DFT results

InAl7N8 in Cm, Li on In's site, an ordered alloy by HSE06 hybrid DFT -> shortest Li–N bond length, q = +4 1.81 Å, distance of the Li atom from the lattice site, charge +4 1.06 Å, shortest Li–N bond length, q = +1 1.90 Å, distance of the Li atom from the lattice site, charge +1 0.09 Å, shortest Li–N bond length, q = 0 1.87 Å, distance of the Li atom from the lattice site, charge 0 0.20 Å